First-principles data

Q: What does rev-vdW-DF2//r2SCAN+rVV10 give for the reaction C5H9O2* → C5H9O* + O* at a full inhibitor layer of pivalic acid (bound by tBuCOOH → C5H9O2* + ½ H2; 3.9 per nm²) on TiN (100), bare (1.78 nm² surface unit cell) (remark: r2SCAN+rVV10 missed its lab check on layers' densities and losses; the products may lie far above their lowest places)?
A: The reaction energy (to the adsorbed products) is 1.93 eV.

Q: What does r2SCAN+rVV10 give for the reaction Ru(tmm)(CO)3 → Ru(tmm)(CO)2* + CO (Ru(tmm)(CO)3 = tricarbonyl(trimethylenemethane)ruthenium) at a full inhibitor layer of (tert-butyl)(dimethylamino)dimethylsilane (bound by SiMe2(tBu)(NMe2) + H* → SiC6H15* + C2H7N; 0.7 per nm²) on model SiOCH: methylated a-SiO₂, 2.8 Si-CH₃ nm⁻², 1.4 OH nm⁻² (1.45 nm² surface unit cell) (remark: not checked against measurements; one patch of a glass that a learned potential made; the slab may have a lower form)?
A: The reaction energy (from the separated reactants to the separated products) is 1.36 eV.

Task: estimate the HSE06-D3(BJ)//r2SCAN+rVV10 result for the reaction PH2(tBu) → PH(tBu)* + H* (PH2(tBu) = (tert-butyl)phosphine) on clean Ge(100)-p(2×2) with buckled dimers (1.28 nm² surface unit cell) (remark: not checked against measurements).
Answer: reaction energy (from the separated reactants to the adsorbed products) -1.85 eV

Task: estimate the rev-vdW-DF2//r2SCAN+rVV10 result for the reaction Hf(NMe2)4 → C8H23HfN4* + H* (by C-H scission; Hf(NMe2)4 = tetrakis(dimethylamido)hafnium) at a full inhibitor layer of butanethiol (bound by BuSH + OH* → C4H9S* + H2O; 3.8 per nm²) on disordered RuO₂ on Ru(0001) with an OH density of 3.8 nm⁻² (ruthenium native-oxide model) (1.57 nm² surface unit cell) (remark: not checked against measurements; its electronic state is in doubt; one patch of a glass that a learned potential made).
Answer: reaction energy (from the separated reactants to the adsorbed products) 0.36 eV

Q: What does rev-vdW-DF2//r2SCAN+rVV10 give for the reaction C6H9* + H2 → hexyne + H* at a full inhibitor layer of 3-hexyne (bound by hexyne → C6H9* + ½ H2; 3.4 per nm²) on clean Co(0001) (1.47 nm² surface unit cell) (remark: r2SCAN+rVV10 missed its lab check on layers' densities and losses)?
A: The reaction energy (from the separated reactants to the adsorbed products) is -0.78 eV, the reaction energy (from the separated reactants to the separated products) is 0.93 eV, the reaction energy (from the separated reactants to the separated products, with the surface annealed) is 0.87 eV and the desorption energy of the gaseous product is 1.71 eV.

Task: estimate the rev-vdW-DF2//r2SCAN+rVV10 result for the reaction [C6H6N]* + Hf(MeCp)2Me2 → Me* + [C6H6N]Hf(MeCp)2Me* (Hf(MeCp)2Me2 = dimethylbis(methylcyclopentadienyl)hafnium) at a full inhibitor layer of aniline (bound by aniline → C6H6N* + ½ H2; 1.9 per nm²) on clean Ru(0001) (1.57 nm² surface unit cell) (remark: not checked against measurements).
Answer: reaction energy (from the separated reactants to the adsorbed products) -1.36 eV

Task: estimate the r2SCAN+rVV10 result for the reaction MoCl5 → MoCl4* + Cl* at a full inhibitor layer of 1,3-diisopropylimidazol-2-ylidene (bound by IiPr → C9H15N2* + ½ H2; 2.0 per nm²) on bare Mo(110) (1.54 nm² cell) (remark: not checked against measurements; the reference layer relaxed to a lower form).
Answer: reaction energy (from the separated reactants to the adsorbed products) -2.96 eV

Task: estimate the HSE06-D3(BJ)//r2SCAN+rVV10 result for the reaction Ru(C5H5)* + H2 → RuH(C5H5)* + H* (with that H on an atom that held the fragment) on β-Si3N4(0001) with 6.0 OH and 6.0 NH per nm², carrying the product of O-H* + RuCp2 → O-Ru(C5H5)* + CpH (1.50 nm² cell) (remark: not checked against measurements; the slab has a lower form).
Answer: reaction energy (from the separated reactants to the adsorbed products, with the surface annealed) -0.28 eV

Q: What does rev-vdW-DF2//r2SCAN+rVV10 give for the reaction Hf(MeCp)2Me(OMe) → Hf(MeCp)2(OMe)* + Me* (Hf(MeCp)2Me(OMe) = methoxo(methyl)bis(methylcyclopentadienyl)hafnium) at a full inhibitor layer of aniline (bound by aniline → C6H6N* + ½ H2; 2.7 per nm²), less one molecule per cell, on bare W(110) (1.48 nm² cell) (remark: not checked against measurements; a product has no bond to the surface, and might desorb)?
A: The reaction energy (from the separated reactants to the adsorbed products) is -0.54 eV.

Task: estimate the optB88-vdW//r2SCAN+rVV10 result for the reaction C2H6ClOSi* + H* → C2H7ClOSi at a full inhibitor layer of dichlorodimethylsilane (bound by SiMe2Cl2 + H* → SiC2H6Cl* + HCl; 3.3 per nm²) on amorphous HfO2 with 6.7 OH per nm² (1.19 nm² cell) (remark: r2SCAN+rVV10 missed its lab check on layers' densities and losses; one patch of a glass that a learned potential made).
Answer: reaction energy (to the adsorbed products) 0.43 eV, reaction energy (to the separated products) 1.48 eV and desorption energy of the gaseous product 1.05 eV

Q: What does optB88-vdW//r2SCAN+rVV10 give for the reaction O-H* + Ru(tmm)(CO)3 → O-Ru(CO)3(tmm·H)* (Ru(tmm)(CO)3 = tricarbonyl(trimethylenemethane)ruthenium) at a full inhibitor layer of bis(dimethylamino)dimethylsilane (bound by SiMe2(NMe2)2 + H* → SiC4H12N* + C2H7N; 2.0 per nm²), less one molecule per cell, on amorphous MoO₃ with an OH density of 4.1 nm⁻², as a model of native Mo oxide (1.46 nm² surface unit cell) (remark: not checked against measurements; one patch of a glass that a learned potential made)?
A: The reaction energy (from the separated reactants to the adsorbed products) is -1.58 eV.

Task: estimate the optB88-vdW//r2SCAN+rVV10 result for the reaction Ru(cymene)(chd·H)* + H2 → RuH(cymene)* + chd·H2 on amorphous TiO₂ surface with 4.1 OH per nm², after Ru(cymene)(chd) adsorption via H transfer from O-H* to chd, giving O-Ru(cymene)(chd·H)* (1.46 nm² surface unit cell) (remark: not checked against measurements; one patch of a glass that a learned potential made).
Answer: reaction energy (from the separated reactants to the adsorbed products) 0.30 eV, reaction energy (from the separated reactants to the separated products) 1.32 eV, reaction energy (from the separated reactants to the separated products, with the surface annealed) 1.20 eV and desorption energy of the gaseous product 1.02 eV

Task: estimate the HSE06-D3(BJ)//r2SCAN+rVV10 result for the reaction [C6H6N]* + MoO2Cl2 → Cl* + [C6H6N]MoO2Cl at a full inhibitor layer of aniline (bound by aniline + OH* → C6H6N* + H2O; 3.3 per nm²) on OH-terminated hexagonal La₂O₃(0001) at a coverage of 10.0 OH nm⁻² (1.20 nm² surface unit cell) (remark: not checked against measurements; other bonds change too; the slab has a lower form; the surface has many forms, and lower ones may exist).
Answer: reaction energy (from the separated reactants to the adsorbed products) -1.94 eV

Task: estimate the HSE06-D3(BJ)//r2SCAN+rVV10 with a ωB97M-V cluster correction result for the reaction O-H* + MoCl5 → O-MoCl4* + HCl on Si₀.₅Ge₀.₅(100) with OH on each dimer's Si and H on its Ge, on alternate sides of the row (1.22 nm² surface unit cell) (remark: not checked against measurements; one random arrangement of the alloy).
Answer: reaction energy (from the separated reactants to the adsorbed products) -1.48 eV, reaction energy (from the separated reactants to the separated products) -1.18 eV and desorption energy of the gaseous product 0.30 eV

Task: estimate the rev-vdW-DF2//r2SCAN+rVV10 result for the reaction [C4H3S]* + Ru(tmm)(CO)3 → [C4H3S]Ru(tmm)(CO)2* + CO (Ru(tmm)(CO)3 = tricarbonyl(trimethylenemethane)ruthenium) at a full inhibitor layer of thiophene (bound by thiophene → C4H3S* + ½ H2; 4.7 per nm²) on bare Cu(111) (1.48 nm² cell) (remark: not checked against measurements; other bonds change too).
Answer: reaction energy (from the separated reactants to the separated products) 1.72 eV

Task: estimate the optB88-vdW//r2SCAN+rVV10 result for the reaction O-H* + Ru(PhEt)(Et-chd) → O-Ru(PhEt)(Et-chd·H)* (Ru(PhEt)(Et-chd) = (1-ethyl-1,4-cyclohexadiene)(ethylbenzene)ruthenium) on a-InGaZnO₄ slab with 6.9 surface OH per nm² (1.16 nm² surface unit cell) (remark: not checked against measurements; one patch of a glass that a learned potential made; the slab has a lower form).
Answer: reaction energy (from the separated reactants to the adsorbed products) -1.24 eV